Simulation summary

hexagonal Be3Ga (P-6m2, no. 187), neutral Be-on-Ga antisite defect, 48 atoms per supercell by DFT (PBEsol) → electronic DOS in a window of about ±0.4 eV centered on the Fermi energy 0.220 states/eV per atom
orthorhombic CoNiP2 (Pmma, no. 51) by DFT (LDA) → electronic DOS in a window of about ±0.4 eV centered on the Fermi energy 0.529 states/eV per atom, maximum phonon frequency at Γ (simulation cell) 407.4 cm⁻¹
Heusler VMn2Al (Fm-3m, no. 225), Al-site Sn, 1 in every 8 substituted by DFT (PBEsol) (remark: doubtful) → electronic DOS in a window of about ±0.4 eV centered on the Fermi energy 0.698 states/eV per atom, spin polarisation of the electronic states near the Fermi level -75.75 %, total spin magnetic moment of the cell 14.84 μB, largest local magnetic moment (spin contribution) 1.316 μB
L12 TiPd3, Ti-site Zr, 1 in every 8 substituted by vdW-DF-cx → electronic DOS in a window of about ±0.4 eV centered on the Fermi energy 0.358 states/eV per atom
B1 NbC, C-site N, x_N = 12.5% by DFT (PBE) → electronic DOS in a window of about ±0.4 eV centered on the Fermi energy 0.339 states/eV per atom
trigonal HfTiVN3 (P3m1, no. 156), neutral Ti monovacancy, 24 atoms per supercell by DFT (PBEsol) → electronic DOS in a window of about ±0.4 eV centered on the Fermi energy 0.392 states/eV per atom
tetragonal CoCu2Al3 (P4/mmm, no. 123), neutral Al monovacancy (next to 6 Al and 8 Cu), 24 atoms per supercell by DFT (LDA) → electronic DOS in a window of about ±0.4 eV centered on the Fermi energy 0.342 states/eV per atom, spin polarisation of the electronic states near the Fermi level -0.33 %, total spin magnetic moment of the cell 1.974 μB, largest local magnetic moment (spin contribution) 0.516 μB
ZrCl3 (P63/mcm), Hf substituting for Zr, 1 in 6 by DFT (PBE) (remark: doubtful) → electronic DOS in a window of about ±0.4 eV centered on the Fermi energy 0.266 states/eV per atom